Computed values

Calculations on cinnabar (HgS) in P3221 with r2SCAN meta-GGA yield a Hill-averaged shear modulus G_H of 11.23 GPa, a Hill-averaged Young's modulus of 27.78 GPa, an elastic modulus C11 of 29.25 GPa, an elastic modulus C12 of 7.59 GPa, an elastic modulus C13 of 11.67 GPa and an elastic modulus C33 of 42.13 GPa. When HgS (P3221) is measured, the C11 is 35.36 GPa (cinnabar, single crystal), the C12 is 7.02 GPa (α (cinnabar), single crystal, constant electric field), the C13 is 8.66 GPa (α (cinnabar), single crystal, constant electric field) and the C33 is 48.6 GPa (α, 300 K).

Calculations on BiCuO2 in No. 194 with HSE06 hybrid DFT yield a strong optical absorption onset E_onset at 10 μm⁻¹ of 3.280 eV, an optical reflectivity at a wavelength of 589 nm of 16.33 %, an index of refraction n for 589 nm light of 2.356, an imaginary refractive index (589 nm) of 0.000, an index of refraction n for 193 nm light of 2.148 and an imaginary refractive index (193 nm) of 1.384.

With HSEsol, we obtain for Cu2TlGaSe4 in No. 121 a calculated minimum direct band gap of 0.309 eV.

Calculations on L12 TiPd3 in Pm-3m (-3% uniaxial strain along [111]) with DFT (PBEsol) (remark: without LO-TO splitting) yield a highest optical phonon frequency at Γ of 239 cm⁻¹.

Calculations on MgGa2Se3Te in No. 1 (-0.75% uniaxial strain along [010]) with r2SCAN meta-GGA yield an a of 5.844 angstrom, a length of lattice vector b of 5.901 angstrom, a unit-cell parameter c of 6.833 angstrom, a calculated density of 4.590 g/cm3, an average nearest-neighbor distance of 2.476 angstrom and a shortest center-to-vertex distance in the Se coordination polyhedron of 2.425 angstrom.

With HSE06 hybrid DFT, we obtain for Zr2InZn in No. 123 an incompressibility of 102 GPa.

With r2SCAN meta-GGA, we obtain for SrThBr6 in No. 148 (+2% biaxial strain in the (0001) plane, other dimensions held) an average nearest-neighbor distance of 2.881 angstrom, a shortest center-to-vertex distance in the Th coordination polyhedron of 2.853 angstrom and a maximum first-shell Th–neighbour separation r_max of 2.853 angstrom.

With MACE-MPA-0 (machine-learned potential), we obtain for CaSn2 in Cmcm (remark: without LO-TO splitting) a highest optical phonon frequency at Γ of 185 cm⁻¹.

With PBEsol+D3(BJ), we obtain for Ba3AlO in No. 221 (on the lattice of Ca3AlO) a calculated E_g of 0.00 eV.

Calculations on TaCu2Al3 in No. 123 with PET-OMat-S (machine-learned potential) yield an elastic modulus C44 of 71.79 GPa, a Poisson's ratio ν_H in the Hill approximation of 0.331, a polycrystalline longitudinal sound velocity of 5.153 km/s, a S-wave velocity of the polycrystalline material of 2.593 km/s and a θ_D from elastic constants of 355.6 K.

Calculations on GaAl2BP4 in No. 25 (at 1.5 GPa) with r2SCAN meta-GGA yield a maximum first-shell P–neighbour separation r_max of 2.339 angstrom and a relative volume variation of -1.449 %.

With r2SCAN meta-GGA, we obtain for BeMg3Te4 in No. 8 a shortest center-to-vertex distance in the Mg coordination polyhedron of 2.749 angstrom and a maximum first-shell Mg–neighbour separation r_max of 2.850 angstrom.

Calculations on SiF3 in No. 225 with r2SCAN meta-GGA yield a calculated density of 2.401 g/cm3, an average nearest-neighbor distance of 1.758 angstrom, an a of 7.779 angstrom and an average nearest-neighbor distance at the 6-coordinate Si site of 1.945 angstrom.

With r²SCAN+SOC, we obtain for Rb2InBi in Cmcm (on the lattice of Rb2AuBi) a density of states N(E) averaged over approximately E_F ± 0.2 eV of 1.003 states/eV per atom.

Calculations on CsY2TlSe4 in No. 187 (-0.5% uniaxial strain along [0001]) with HSE06 hybrid DFT yield a calculated minimum direct band gap of 3.063 eV.

Calculations on Ba2In2O5 in No. 123 with SevenNet-l3i5 (machine-learned potential) yield a lowest zone-center optical phonon frequency (negative if imaginary) of 15.19 cm⁻¹.

With DFT (PBEsol), we obtain for Ca2CuAl7 in No. 99 an incompressibility of 68 GPa.

Calculations on MgNiPdAl in No. 139 with LAK yield a density of states N(E) averaged over approximately E_F ± 0.4 eV of 0.428 states/eV per atom.

Calculations on Nb4SiC2Sb in No. 187 with r2SCAN meta-GGA yield an E_f of -0.56 eV atom⁻¹.

With HSE06 hybrid DFT, we obtain for ZrTiAs2O in No. 12 a calculated E_g of 0.00 eV.

With TPSS, we obtain for MgTaRuIr in No. 216 a mean atomic volume of 15.2 Å^3/atom.

With r²SCAN+D3(BJ)+SOC, we obtain for RbZnLuBr6 in No. 149 an effective mass of electrons of 0.62 m₀.

With optPBE-vdW, we obtain for AgAl5 in No. 12 a density of states N(E) averaged over approximately E_F ± 0.4 eV of 0.387 states/eV per atom.

Calculations on AgHg2InTeSe3 in No. 8 with LAK (remark: doubtful: the gap is so narrow that the bands may be crossed or inverted) yield a calculated E_g of 0.12 eV.